Computed values

| compound | symmetry | theory | birefringence | index of refraction (n) |
|---|---|---|---|---|
| Tl3InCl4 | #99 | r2SCAN, of the electrons alone | 0.030 | 2.315 |